Calculated properties

Formula	Space group	Case	Functional	Remark	Result
PtAuGa2	P-3m1	silicon replacing gallium, with 16.7% silicon	HISS	-	electronic density of states near the Fermi level (within about 0.4 eV) 0.321 states/eV per atom
Ta2Co3Ni3Al4	I4/mmm	-	LDA (VWN)	doubtful: the average over energy may be far from the value at the Fermi level itself, and can even change the other way	electronic density of states near the Fermi level (within about 0.4 eV) 0.671 states/eV per atom
Sr2IrGe	Amm2	neutral interstitial iridium, supercell size: 32 atoms	DFT-HSE06	-	electronic density of states near the Fermi level (within about 0.4 eV) 0.448 states/eV per atom
Zr2SbP	P63/mmc	-	DFT-r2SCAN	-	electronic density of states near the Fermi level (within about 0.4 eV) 0.291 states/eV per atom
LaIrAl2	R3m	In substituting for Al (site 2 of 2), 1 in 16	MGGAC	-	electronic density of states near the Fermi level (within about 0.4 eV) 0.636 states/eV per atom
Cu3SbTe4	Pmn21	-	DFT-HSE06	-	electronic density of states near the Fermi level (within about 0.4 eV) 0.218 states/eV per atom
Co4Ru2NiPdCu6	Amm2	-	r²SCAN+rVV10	-	electronic density of states near the Fermi level (within about 0.4 eV) 0.797 states/eV per atom; DOS spin polarization near E_F -30.48 %; max. atomic spin moment m_s 2.084 Bohr magnetons
HfPdAgIn	F-43m	cadmium replacing indium, site fraction 1/8	DFT-PBEsol	-	electronic density of states near the Fermi level (within about 0.4 eV) 0.424 states/eV per atom
Mg5Ag2Zn	Pbam	cadmium replacing zinc, site fraction 1/4	r²SCAN+D3(BJ)-ATM	-	electronic density of states near the Fermi level (within about 0.4 eV) 0.278 states/eV per atom
CaCu6Al6	C2/m	-	OFR2	-	electronic density of states near the Fermi level (within about 0.4 eV) 0.281 states/eV per atom
SrNi2Zn3	P6/mmm	iron replacing nickel, site fraction 1/12	HSE12s	-	electronic density of states near the Fermi level (within about 0.4 eV) 0.401 states/eV per atom; DOS spin polarization near E_F 0.54 %; net magnetic moment of the simulation cell (spin only) 2.736 Bohr magnetons; max. atomic spin moment m_s 3.210 Bohr magnetons
FeAg2ZnO4	P2/m	-	DFT-HSE06	-	electronic density of states near the Fermi level (within about 0.4 eV) 0.092 states/eV per atom; DOS spin polarization near E_F 49.07 %; max. atomic spin moment m_s 3.559 Bohr magnetons
Pd6CuAs	C2/m	-	HSEsol	-	electronic density of states near the Fermi level (within about 0.4 eV) 0.400 states/eV per atom
Fe3CoPt2Ni2	Pmmm	-	DFT-PBEsol	-	electronic density of states near the Fermi level (within about 0.4 eV) 0.897 states/eV per atom; DOS spin polarization near E_F -31.99 %; max. atomic spin moment m_s 2.851 Bohr magnetons
diniobium carbide	Pbcn	tantalum replacing niobium, site fraction 1/16	DFT-PBEsol	-	electronic density of states near the Fermi level (within about 0.4 eV) 0.529 states/eV per atom
Ca4PdAg	P4/mmm	neutral Pd vacancy, 24-atom cell	rev-vdW-DF2	-	electronic density of states near the Fermi level (within about 0.4 eV) 0.683 states/eV per atom